First-principles data

When the (0001) rhombohedral V-Mo-Al compound V$_2$Mo$_2$Al$_3$ surface [R-3m] (film 18.4 angstroms in thickness) is calculated with PBEsol, the surface energy γ is 2.22 J/m^2.
We ran PET-OMAD-S (machine-learned potential) on the (100) surface of K2CdSnS4 [I-4] (18.1 Å film) and found that its surface energy γ is 0.21 J/m^2.
When the (0001) hexagonal Rh-Pt compound Rh$_3$Pt surface [P6$_3$/mmc] (film 8.8 angstroms in thickness) is calculated with r2SCAN, the surface energy γ is 1.99 J/m^2.
We ran PET-MAD-S 1.6 (machine-learned potential) on the (101) tetragonal Ra$_2$TeH$_2$ surface [I4/mmm] (film 8.5 angstroms in thickness) and found that its surface energy γ is 0.48 J/m^2.